Simulation summary

Compound  System  Functional  Remark  Shift of the vacuum level by the adsorbate (relative to the adsorbate-free surface) [eV]
(101) surface of α-cristobalite SiO2 with a single-silanol density of 4.9 nm⁻²  adsorbed product of the step Al-O-H* + HfCl4 → Al-O-HfCl3* + HCl (earlier: AlMe3 monomer binds at O-H and loses Me as CH4, then H2O replaces the grafted group's Me with OH, releasing CH4 (twice)), θ = 0.61 nm⁻²  r²SCAN on r²SCAN+rVV10 geometries  the product may have lower forms  0.36